| compound | space group | case | method | result |
|---|---|---|---|---|
| tantalum phosphide | I4_1md, No. 109 | (001) biaxial strain, ε = -1.6% | r2SCAN+SOC | energy relative to the unstrained cell 10.70 meV/atom; mean in-plane stress, positive in tension -6.859 GPa |
| CsRbV2N4 | F-43m, No. 216 | uniaxial [110] strain of +1% | DFT-PBEsol | volume 18 Å³/atom |
| Sn6Si5Ge | Cm, No. 8 | - | r2SCAN+D3(BJ) | formation energy 0.1 eV/atom |
| BaSrPd2Zn2 | P-3m1, No. 164 | - | DFT-PBEsol | formation energy -0.5 eV/atom |